Q: What does GGA-PBEsol give for Al3 Ga1 Ti4 [Pmmm]?
A: The near-Fermi-level density of states (DOS, window half-width ≈ 0.4 eV) is 0.864 states/eV per atom.

Task: estimate the r²SCAN result for Nb1 S2 [P6₃/mmc] (remark: doubtful).
Answer: near-Fermi-level density of states (DOS, window half-width ≈ 0.4 eV) 0.657 states/eV per atom

Q: What does PBE+D3(BJ) give for Cl substituting for Se (next to 3 W) in TaWSe4 [P-6m2] (under +0.5% of biaxial strain in the (0001) plane, 1 in 16)?
A: The near-Fermi-level density of states (DOS, window half-width ≈ 0.4 eV) is 0.382 states/eV per atom.

Task: estimate the r2SCAN+SOC result for the neutral point defect Nb(Ti) in Nb1 Si4 Ti1 [Amm2] (30-atom cell).
Answer: near-Fermi-level density of states (DOS, window half-width ≈ 0.4 eV) 0.385 states/eV per atom

Task: estimate the GGA-PBE result for Fe8 Mo1 Ti1 W2 [P3m1].
Answer: near-Fermi-level density of states (DOS, window half-width ≈ 0.4 eV) 1.372 states/eV per atom

Q: What does GGA-PBE give for Br substituting for Se (next to 3 Ta) in TaMoSe4 [P-6m2] (1 in 16)?
A: The near-Fermi-level density of states (DOS, window half-width ≈ 0.4 eV) is 0.248 states/eV per atom.

Task: estimate the DFT-LDA result for Ge2 Ni1 Pd2 Ru1 [P4/nmm].
Answer: near-Fermi-level density of states (DOS, window half-width ≈ 0.4 eV) 0.612 states/eV per atom

Task: estimate the GGA-PBE result for the neutral point defect Hᵢ in B4 Ru1 Zn1 [Pmm2] (24-atom cell).
Answer: near-Fermi-level density of states (DOS, window half-width ≈ 0.4 eV) 0.324 states/eV per atom

Q: What does GGA-PBE give for the point defect Sn(Bi) in Bi1 In1 [P4/nmm] (under +0.5% of biaxial strain in the (001) plane, 12.5% Sn)?
A: The near-Fermi-level density of states (DOS, window half-width ≈ 0.4 eV) is 0.431 states/eV per atom.

Task: estimate the SCAN result for the point defect Ga(Al) in 211 MAX phase V₂AlC (1 in 8).
Answer: near-Fermi-level density of states (DOS, window half-width ≈ 0.4 eV) 0.531 states/eV per atom

Task: estimate the DFT-LDA result for Si1 Ti1 [Cmmm].
Answer: near-Fermi-level density of states (DOS, window half-width ≈ 0.4 eV) 0.579 states/eV per atom

Task: estimate the BLYP result for Mo5 W3 [Pmmm].
Answer: near-Fermi-level density of states (DOS, window half-width ≈ 0.4 eV) 0.610 states/eV per atom

Q: What does GGA-PBE give for the neutral point defect Mgᵢ in As4 Cu3 Mg3 [P4̄3m] (40-atom cell)?
A: The near-Fermi-level density of states (DOS, window half-width ≈ 0.4 eV) is 0.422 states/eV per atom.

Task: estimate the GGA-PBE result for cubic Ti₂C.
Answer: near-Fermi-level density of states (DOS, window half-width ≈ 0.4 eV) 0.545 states/eV per atom

Q: What does r²SCAN give for Si6 V1 W2 [C2/m]?
A: The near-Fermi-level density of states (DOS, window half-width ≈ 0.4 eV) is 0.262 states/eV per atom.

Task: estimate the TPSS result for Ge3 Pt4 Si1 [Pm].
Answer: near-Fermi-level density of states (DOS, window half-width ≈ 0.4 eV) 0.270 states/eV per atom

Q: What does r²SCAN give for the point defect Zr(Hf) in Hf1 N4 Ti3 [R3̄m] (1 in 4)?
A: The near-Fermi-level density of states (DOS, window half-width ≈ 0.4 eV) is 0.373 states/eV per atom.

Task: estimate the RPBE result for C2 Nb1 W1 [P4/mmm].
Answer: near-Fermi-level density of states (DOS, window half-width ≈ 0.4 eV) 0.449 states/eV per atom and ΔH_mix relative to NbC (Fm3̄m) and WC (Fm3̄m) -7.115 meV/atom

Task: estimate the GGA-PBEsol result for La3 Si2 [P4/mbm].
Answer: near-Fermi-level density of states (DOS, window half-width ≈ 0.4 eV) 1.031 states/eV per atom

Task: estimate the GGA-PBE result for AlB3P2Sb2 [Pm].
Answer: near-Fermi-level density of states (DOS, window half-width ≈ 0.4 eV) 0.275 states/eV per atom

Q: What does WC give for pyrite-type PdS₂?
A: The near-Fermi-level density of states (DOS, window half-width ≈ 0.4 eV) is 0.569 states/eV per atom.

Q: What does r2SCAN+D4 give for BaThTe4 [C2/m]?
A: The near-Fermi-level density of states (DOS, window half-width ≈ 0.4 eV) is 0.119 states/eV per atom.

Q: What does r²SCAN give for O substituting for C (next to 2 Hf and 4 Ta) in HfTaC2 [P4/mmm] (1 in 16)?
A: The near-Fermi-level density of states (DOS, window half-width ≈ 0.4 eV) is 0.247 states/eV per atom.

Q: What does GGA-PBE give for the point defect Ti(Ta) in C2 Ta1 V1 [R3̄m] (1 in 7)?
A: The near-Fermi-level density of states (DOS, window half-width ≈ 0.4 eV) is 0.416 states/eV per atom.